When GeSi3O8 (C2) is calculated with rigid-ion Morse (force field), the volume is 14.5 Å³ per atom.
We ran DFT-PBE on rhombohedral HgSnCO (R3m) and found that its volume is 17.2 Å³ per atom.